Calculated properties

amorphous GaZnO_x (Ga/Zn = 5/1), O atom (bonded to 3 Ga; 3.11 Å from the defect) at an O vacancy (charge 0; the missing O was bonded to 3 Ga; nearest metals Ga at 1.5 Å, Ga at 1.6 Å, Ga at 2.2 Å, Ga at 3.1 Å and Zn at 3.5 Å) by DFT (r2SCAN) (remark: such values missed their lab check; a learned potential made the glass) => ¹⁷O NMR quadrupolar coupling parameter C_Q 2.43 MHz, EFG tensor asymmetry 0.45
gaseous SnCl3(OPh), name: trichloro(phenoxo)tin by G0W0@ωB97X-D3(BJ)//ωB97X-D3(BJ) (remark: not checked against measurements) => IE of occupied level 14, numbered from the top with degenerate levels merged 17.1 eV, IE of occupied level 15, numbered from the top with degenerate levels merged 18.0 eV, IE of occupied level 16, numbered from the top with degenerate levels merged 19.9 eV, IE of occupied level 17, numbered from the top with degenerate levels merged 23.6 eV, IE of occupied level 18, numbered from the top with degenerate levels merged 25.3 eV, IE of occupied level 19, numbered from the top with degenerate levels merged 26.0 eV
(-111) facet of monoclinic HfO2 hydroxylated to 2.3 terminal and 2.3 bridging OH sites per nm², band of the Si-O stretch of O bonded to three Hf and Si (mixed with the Hf-O stretch of O bonded to Hf and Si; one mode per cell) at the reacting site after the step O-H* + Si(nPr)Cl3 → O-Si(nPr)Cl2* + HCl, A_cell = 1.3 nm² by r2SCAN+rVV10 (remark: the product may have lower forms) => mean length of the bonds involved in the stretch 1.787 Å, Cartesian interatomic force constant along the bond 6.9 eV/Å², contribution of the assigned motion to the band 37 %
Si-doped InN (P63mc, 6.25% of In sites substituted, 2.0×10²¹ cm⁻³), neutral dopants in a periodic supercell, undoped r2SCAN lattice parameters, without SOC by DFT (r2SCAN) (remark: the same calculation in HSE06 missed its lab check) => c-axis electron conductivity mass of the pristine host under equivalent rigid-band n-type doping 0.549 m_e, in-plane (⊥ c) electron optical mass for the rigid-band host at equal carrier concentration 0.590 m_e
HfZrO4 in Pc, Fe on Hf's site, polar orthorhombic phase, Hf and Zr in alternate (001) planes, charge +1, spin 5/2, about C1 symmetry, nucleus: O with 1 Fe at 2.16 Å, 1 Hf at 2.29 Å and 1 Zr at 2.33 Å, 2.16 Å from the atom with the most spin by DD-PBE0 on HSE06 geometries (remark: a lower, rearranged state exists) => ¹⁷O isotropic hyperfine coupling constant -18.3 MHz, ¹⁷O dipolar hyperfine coupling T (A∥ = a_iso + 2T) -23.4 MHz, ¹⁷O quadrupole coupling constant -13.5 MHz, N↑ − N↓ in the atom's Voronoi cell 0.917 electrons
the reaction SiH4* → SiH3* + H* on Si-terminated CoSi2(111) precovered with 2.7 Me-amd per nm², 1.49 nm² cell, Me-amd: N,N'-dimethylacetamidinate by r2SCAN+rVV10//rev-vdW-DF2 (remark: the same calculation in rev-vdW-DF2 missed its lab check on clean surfaces' barriers; the layer has a lower arrangement that the search missed; counts from the reactant's rearranged layer) => transition-state energy relative to the gas-phase reactant 0.04 eV
W-doped rutile GeO2 (P42/mnm) with 4.17% of the Ge sites substituted (1.5×10²¹ cm⁻³), q = 0 dopants in a periodic supercell, undoped-host r2SCAN lattice parameters, site symmetry D2h, scalar-relativistic by TASK on r2SCAN geometries (remark: not checked against measurements; another form is close in energy, and other methods may prefer it) => conduction-band velocity normalised to the undoped value, after correction for supercell folding, at the energy to which one electron per dopant would fill the band 0.92, Bloch spectral weight of the unfolded CB where EF would lie if each dopant donated one electron 91 %, contribution of tungsten orbitals to the conduction band at the hypothetical Fermi surface for one electron per dopant 2.5 %, CB weight on replaced host atom (undoped, at EF for n = N_dopant) 2.4 %
a regular Si-O bond near the interface of SiO2 on Si0.75Ge0.25(001) strained to Si, 0.8 Å into the amorphous SiO2 from interface 1, total charge 0, reaction: Si-O + NH3 → Si-NH2 + H-O by r2SCAN+rVV10 + transition-state theory with a kT/h prefactor (remark: one path at one site in one model; may include a change elsewhere in the stack; not checked against measurements) => log10 kf (kf in s⁻¹, ZPE-corrected) at 125 °C -14.6, log10 kf (kf in s⁻¹, ZPE-corrected) at 400 °C -3.1, zero-point-corrected log10 of the reverse reaction rate in s⁻¹ at 125 °C 9.3, zero-point-corrected log10 of the reverse reaction rate in s⁻¹ at 400 °C 11.0
2H-tungsten disulphide in No. 194, Ta_W-V_W complex, 2H polytype, at the measured lattice, charge -1, atom: W with 6 S at 2.40 to 2.41 Å, 3.2 Å from the defect by PBEsol ΔSCF on r2SCAN geometries (remark: such values missed their lab check, which had only other elements) => W 4f XPS chemical shift relative to the defect-free host -0.43 eV
bare W(110), S atom (bonded to H and C, and to 2 W of the surface) of intact adsorbed BuSH, coverage 0.88 per nm² by PBEsol ΔSCF on r2SCAN+rVV10 geometries (remark: its lab check passed, but had no case like this; at best metastable, as a reacted form is lower) => binding energy of the S 2p3/2 photoemission line (zero at the Fermi level, calibrated using one measured line) 164.06 eV
cubic diamond (carbon), N_i center, orthorhombic C_2v center, charge q = -1 by DFT (r2SCAN) => smallest bond length r(N–C) at the defect centre 1.273 Å, net spin magnetic moment 0 μB
Sn_Cu substitutional defect at the θ-CuAl2 (211) twin interface, segregant areal density 1.36 nm^-2 by RPBE (remark: not checked against measurements; may include another fault beside the boundary; a lower, rearranged form isn't counted) => most-stable-site segregation energy, bulk CuAl2 same-site reference, negative when bound -0.32 eV
a single Ag adatom on monolayer h-BN under 1.5% of biaxial tension by transition-state theory on PBEsol (remark: the same calculation in r2SCAN+rVV10 missed its lab check on barriers; the prefactor is assumed, and may be tenfold off; only a scale, as the barrier is under 3 kT) => jump rate per path along the easiest diffusion direction at 25 °C 3.5e+12 s⁻¹, jump rate per path along the easiest diffusion direction at 100 °C 4.9e+12 s⁻¹, jump rate per path along the easiest diffusion direction at 250 °C 7.8e+12 s⁻¹, jump rate per path along the easiest diffusion direction at 400 °C 1.1e+13 s⁻¹
V_As near the interface of Al2O3 with cation-terminated In0.5Ga0.5As(001), 2.0 Å from interface 1 into the In0.5Ga0.5As, whose upper (001) face is cation-terminated and abuts Al2O3 by HISS (remark: one site in one model; includes a wider rearrangement of the stack; the same calculation in HSE06 missed its lab check) => energy of the +1/-1 transition level relative to the valence-band edge of In0.5Ga0.5As 0.83 eV
clean Cu(111), C atom (bonded to 3 H and C; one of 2 alike) of intact adsorbed ZnEt2, surface coverage 0.67 nm⁻² by PBEsol ΔSCF on r2SCAN+rVV10 geometries (remark: its lab check passed, but had no case like this; at best metastable, as a reacted form is lower) => binding energy of the C 1s photoemission line (zero at the Fermi level, calibrated using one measured line) 284.05 eV
a bilayer of α-In2Se3-type Al2Se3 (fourfold side down) on α-In2Se3-type Al2Se3 (fourfold side up) in AcBbA BcCaB stacking, sites lettered from the bottom, anions in capitals by optB86b-vdW (remark: not checked against measurements) => valence band maximum with respect to the top-surface vacuum level -6.590 eV, CBM energy referenced to the top-surface vacuum level -5.053 eV